With r2SCAN meta-GGA, we obtain for an O atom (bonded to 1 In, 1 Ga and 1 Zn; 3.48 Å from the defect) at interstitial H (charge -1; as a hydroxyl; nearest metals Zn at 2.4 Å, In at 2.6 Å, In at 2.6 Å, In at 2.9 Å and Zn at 3.2 Å) in amorphous InGaZnO4 of low density (4.75 g/cm³) (remark: such values missed their lab check; a learned potential made the glass; it may ionize in a larger cell; metals trap two of the electrons, and in HSE06 such forms are almost never as stable as charge +1) a NQCC C_Q for ¹⁷O of 6.10 MHz and an EFG tensor asymmetry of 0.55.